Simulation summary

amorphous SiO2 with 4.1 Si-CH3 per nm², C atom (in a molecule with no bond to the surface; bonded to H and 2 C) of intact adsorbed hexafluoroacetylacetone (enol), coverage 0.69 per nm²
functional: r2SCAN ΔSCF on r2SCAN+rVV10 geometries
remark: its lab check passed, but had no case like this; one small patch, and a learned potential made the glass; at best metastable, as a reacted form is lower
core-level C 1s binding energy (from the vacuum level of the adsorbate-free surface, calibrated to one measured line): 290.50 eV

gas-phase reaction Bi(NMe2)2 → Bi(NMe2) + NMe2
functional: a collision-limit estimate on CCSD(T)//PBE0-D3(BJ)
remark: not checked against measurements; a ground state's spin is unsure
log10 of an upper bound on the high-pressure rate constant in s⁻¹ (200 °C): 4.2
log10 of an upper bound on the high-pressure rate constant in s⁻¹ (300 °C): 6.8
log10 of an upper bound on the high-pressure rate constant in s⁻¹ (400 °C): 8.7

w-indium mononitride, aluminum incorporated on the indium sublattice (Al<sub>In</sub>), neutral, 1e20 defects/cm³
functional: r2SCAN + T-matrix and Boltzmann transport
remark: this method missed its lab check
lattice thermal conductivity at 300 K (perpendicular to c): 63.4 W/(m K)
lattice thermal conductivity at 300 K (along c): 67.8 W/(m K)

surface-hydroxylated m-HfO<sub>2</sub>(-111) (2.3 OH_t and 2.3 OH_br per nm²), Cl atom (in Cl3Hf; bonded to Hf, and to Hf of the surface; one of 2 alike) of reacted HfCl4 (split into Cl3Hf (on Hf and O) and Cl (on Hf)), coverage 0.76 per nm²
functional: HSE06 ΔSCF on r2SCAN+rVV10 geometries
remark: its lab check passed, but had no case like this; other products may be lower
core-level Cl 2p3/2 binding energy (from the vacuum level of the adsorbate-free surface, calibrated to one measured line): 203.85 eV

gas-phase reaction CH3CH(CH3)NH2 → CH3CHNH2 + CH3
functional: RPBE//PBE0-D3(BJ)
reaction enthalpy at 298 K: 295.1 kJ/mol

amorphous InGaZnO4 of low density (5.53 g/cm³), O atom (neighbours Ga at 1.86 Å (which has 4 O), Zn at 1.93 Å (4 O), In at 2.05 Å (5 O)), defect-free, quenched sample 3, 1 eV broadening, energy scale calibrated to ZnO's measured peak
functional: r2SCAN with half a core hole
remark: not checked against measurements; a learned potential made the glass
peak cross-section of the O K-edge absorption (1st of 2 peaks): 0.99 Mb
peak cross-section of the O K-edge absorption (2nd of 2 peaks): 0.49 Mb

clean (100) surface of germanium with p(2×2) ordering of buckled dimers, Cl atom (bonded to Hf, and to Ge of the surface) of intact adsorbed HfCl4, coverage 0.78 per nm²
functional: PBEsol ΔSCF on r2SCAN+rVV10 geometries
remark: its lab check passed, but had no case like this
core-level Cl 2p3/2 binding energy (from the vacuum level of the adsorbate-free surface, calibrated to one measured line): 204.02 eV

amorphous indium gallium zinc oxide with an atomic ratio of In:Ga:Zn = 5:1:6, O atom (bonded to 2 In and 2 Zn; 3.93 Å from the defect) at an O vacancy holding one H (charge +1; as H on metal; the missing O was bonded to 1 In and 3 Zn; nearest metals Zn at 1.8 Å, In at 2.1 Å, Zn at 2.4 Å, Zn at 2.4 Å and In at 3.6 Å)
functional: HSE06 on r2SCAN geometries
remark: such values missed their lab check; a learned potential made the glass
quadrupole coupling C_Q of ¹⁷O: -3.25 MHz

CaHg<sub>3</sub> (P6<sub>3</sub>/mmc)
functional: DFT (r2SCAN)
lattice constant a: 6.684 Å
lattice constant c: 5.076 Å
measured: a = 6.633, c = 5.02 Å (Mg3Cd type)

reaction Mo(CH2CHCH2)Cp(CO)2* → MoCp(CO)2* + CH2CHCH2* on Mo(110) precovered with 4.6 H per nm², 1.75 nm² cell
functional: harmonic transition-state theory on r2SCAN+rVV10//rev-vdW-DF2
remark: the same calculation in rev-vdW-DF2 missed its lab check on clean surfaces' barriers; only an estimate, as no saddle converged; may be too fast, as any rise to the separated fragments isn't counted
log10 of the reaction probability per collision from the gas (300 °C, if the layer doesn't block it): 0.0

Pt_3 supported on non-terminated Si(100) with a p(2×2) buckled-dimer structure, lowest form found, including any reaction with the surface
functional: DFT (PBEsol)
remark: the same calculation in r2SCAN+rVV10 missed its lab check; it reacts with the surface, and a lower structure may well be missing
energy per atom relative to the bulk metal: -0.54 eV

gaseous Ga(NH2)2, name: diamidogallium
functional: B2GP-PLYP-D3(BJ)//ωB97X-D3(BJ)
remark: not checked against measurements
vertical ionization energy: 7.84 eV
adiabatic ionization energy: 6.59 eV
vertical electron affinity: 0.98 eV
adiabatic electron affinity: 1.41 eV
anion vertical detachment energy: 1.76 eV

polar o-Hf<sub>0.5</sub>Zr<sub>0.5</sub>O<sub>2</sub> with 18.8% of the cations replaced by Yb and 4.69% of the O sites left vacant as compensation, stress-free, one quasi-random Hf13Zr13Yb6O61 cell
functional: r2SCAN+rVV10
remark: not checked against measurements; the polar phase is strongly distorted
mean optical permittivity: 4.67

gas-phase adduct of NbCl<sub>5</sub> with N<sub>2</sub>H<sub>4</sub> preceding protonolysis to Nb(NH<sub>2</sub>NH)Cl<sub>4</sub> and HCl, singlet
functional: ωB97X-D3(BJ)
entropy at 298 K and 1 bar relative to the separated reactants: -148.9 J/(mol K)
total Hirshfeld charge on the first reactant's atoms: -0.20 e

an O vacancy in amorphous In-Zn oxide (In:Zn = 1:2), 156-atom sample no. 3
functional: HSE06 + transition-state theory with r2SCAN prefactors
remark: a learned potential made the glass; not checked against measurements
activation energy of the defect's diffusivity (charge +2, 100 to 400 °C): 1.33 eV
log10 of the diffusivity's Arrhenius prefactor in cm²/s (charge +2, 100 to 400 °C): -1.7

gas-phase reaction ZnH(NiPr2) → ZnH(NHiPr) + propene
functional: transition-state theory on ωB97M-V//PBE0-D3(BJ)
remark: not checked against measurements
log10 of the high-pressure rate constant in s⁻¹ (200 °C): -16.0
log10 of the high-pressure rate constant in s⁻¹ (300 °C): -10.8
log10 of the high-pressure rate constant in s⁻¹ (400 °C): -7.2

gaseous RuFCl2⁻, quintet, anion of: dichlorofluororuthenium
functional: ωB97X-D3(BJ)
harmonic wavenumber (mode 1 of 6 in ascending order): 62 cm-1
harmonic wavenumber (mode 2 of 6 in ascending order): 82 cm-1
harmonic wavenumber (mode 3 of 6 in ascending order): 98 cm-1
harmonic wavenumber (mode 4 of 6 in ascending order): 294 cm-1
harmonic wavenumber (mode 5 of 6 in ascending order): 308 cm-1
harmonic wavenumber (mode 6 of 6 in ascending order): 502 cm-1

alpha-aluminum(III) oxide (R-3c), rhenium incorporated on the aluminum sublattice (Re<sub>Al</sub>), charge +1, 3 unpaired electrons
functional: DFT (r2SCAN)
distance from Re to O (the 3 nearest O): 1.98 Å
stretching force constant between Re and O (the 3 nearest O): 15.8 eV/Å²
distance from Re to O (the 4th to 6th nearest O): 2.03 Å
stretching force constant between Re and O (the 4th to 6th nearest O): 11.9 eV/Å²

bare Co(0001), reaction [C4H9S]* + Ru(tmm)(CO)3 → [C4H9S]Ru(tmm)(CO)2* + CO (Ru(tmm)(CO)3 = tricarbonyl(trimethylenemethane)ruthenium) at a full inhibitor layer of butanethiol (bound by BuSH → C4H9S* + ½ H2; 6.1 per nm²), 1.47 nm² cell
functional: r2SCAN+rVV10
remark: not checked against measurements; from a constrained structure, not a true saddle
transition-state energy (relative to the separated reactants): 7.06 eV
activation barrier (from the adsorbed state): 7.37 eV

Gd,Ta co-doped antipolar orthorhombic Pbca ZrO<sub>2</sub> with 12.5% Gd and 12.5% Ta on the cation sites, stress-free, one quasi-random Zr24Gd4Ta4O64 cell
functional: r2SCAN+rVV10
effective coordination number of O: 3.3
mean bond length of O: 2.142 Å

gaseous Zr(MeCp)2Me(OMe), name: methoxo(methyl)bis(methylcyclopentadienyl)zirconium
functional: B2GP-PLYP-D3(BJ)//ωB97X-D3(BJ)
remark: not checked against measurements
vertical ionization energy: 7.77 eV
adiabatic ionization energy: 7.30 eV

amorphous SiCN:H with a hydrogen content of 39 at.% (simulation cell Si<sub>36</sub>N<sub>22</sub>C<sub>28</sub>H<sub>54</sub>), reaction Si-N + CH3OH → Si-OCH3 + H-N of one molecule with one Si-N bond, at one 1.75 Å bond picked for a low transition state, with the attacked Si bonded to 1 H and 3 N, and the leaving N to 3 Si at angles of 113° and 122° to the bond
functional: rev-vdW-DF2 on r2SCAN+rVV10 geometries
remark: not checked against measurements; the glass is a bond-switching model
energy of the molecule beside the bond before it reacts (relative to the free gas and the empty glass): -0.59 eV

free-standing (011) slab of polar orthorhombic (Pca21) ZrO<sub>2</sub> with 8 cation layers, polar axis c, with 5 H2O taken up on each face per 38 Å² cell
functional: r2SCAN+rVV10
remark: not checked against measurements
mean bond length in cation layer 7 (counted from the polarization's positive face): 2.137 Å
mean bond length in cation layer 8 (counted from the polarization's positive face): 2.132 Å

bare Cu(111), reaction [C5H9O2]* + HfCl4 → Cl* + [C5H9O2]HfCl3* at a full inhibitor layer of pivalic acid (bound by tBuCOOH → C5H9O2* + ½ H2; 3.4 per nm²), 1.48 nm² cell
functional: optB88-vdW//r2SCAN+rVV10
remark: not checked against measurements; a chelated product may be lower; a product has no bond to the surface, and might desorb
reaction energy (from the separated reactants to the adsorbed products): -0.86 eV